First-principles data

| Crystal | Symmetry | System | Theory | Remark | Result |
|---|---|---|---|---|---|
| MoCr8 (101) surface | I4/mmm | 5.4 Å thick layer | DFT (r2SCAN) | - | mean density of states in a window of roughly ±0.2 eV centred on EF 1.254 states/eV per atom |
| Sc2BiSbTe6 | Cm | - | HSE06+D3 | - | unit-cell edge length a 20.87 Å; cell parameter along the b axis 4.181 Å; c lattice constant 7.444 Å; D_calc 6.101 g/cc; mean nearest-neighbor separation 2.909 Å; angle β between the conventional lattice vectors a and c 96.17 deg |
| HfTaN2 | P-3m1 | (10-10) surface, 10.3 Å film | DFT-PBEsol | - | mean density of states in a window of roughly ±0.2 eV centred on EF 0.122 states/eV per atom |
| Ti2NbIn (110) surface | Fm-3m | 11.6 Å thick layer | MS-PBEl | doubtful: it includes the strain energy of another functional's geometry | surface energy 1.88 J/m2 |